DFT results

When Ni in an interstitial position in zincblende BP (charge state +1, 1 unpaired electron) is calculated with r²SCAN (remark: sensitive to a small gap between the defect's levels), the k_stretch(Ni–B) for the 4 nearest B atoms is 6.2 eV/Å², the k_stretch(Ni–P) for the 2 nearest P atoms is 3.6 eV/Å² and the radial force constant per pair for the 3rd to 6th shortest Ni–P distances is 3.0 eV/Å².